{"formula": "Ge3SiO8", "sg": "C2/m", "case": "-0.8% uniaxial strain along [001]", "xc": "rev-vdW-DF2", "electron effective mass [m₀]": 0.28}
{"formula": "Zn6SSe4Te", "sg": "P3m1", "xc": "DFT-PBEsol", "electron effective mass [m₀]": 0.09}
{"formula": "NbRb3O8", "sg": "I-42m", "case": "on the lattice of K3NbO8", "xc": "DFT-PBE", "electron effective mass [m₀]": 2.21}
{"formula": "GeSi2N4", "sg": "Pm", "case": "+2.4% biaxial strain in the (001) plane, other dimensions held", "xc": "DFT-PBEsol", "electron effective mass [m₀]": 0.38}
{"formula": "Sn3GeO8", "sg": "C2/m", "case": "+1.5% biaxial strain in the (010) plane", "xc": "DFT (LDA)", "electron effective mass [m₀]": 0.16}
{"formula": "Ruddlesden–Popper Nb2SrLi2O7", "sg": "I4/mmm", "case": "-3% biaxial strain in the (001) plane", "xc": "DFT-PBEsol", "remark": "doubtful: the differences between the cells may be largely numerical noise or rounding", "electron effective mass [m₀]": 0.39}
{"formula": "AlSc5N6", "sg": "Cm", "xc": "DFT-PBEsol", "electron effective mass [m₀]": 0.41}
{"formula": "aluminum phosphate", "sg": "I-4", "xc": "GLLB-SC", "electron effective mass [m₀]": 0.61}